DFT results

When the CrSi2-type tantalum digermanide (11-20) surface (6.6 Å thick film) is calculated with hybrid DFT (HSE06) (remark: doubtful: it includes the strain energy of another functional's geometry), the surface energy per unit area is 1.68 J/m2. When the orthorhombic Sn2Ir2Ba (010) surface (space group Fddd) (5.8 Å thick film) is calculated with hybrid DFT (HSE06) (remark: doubtful: it includes the strain energy of another functional's geometry), the surface energy per unit area is 1.04 J/m2.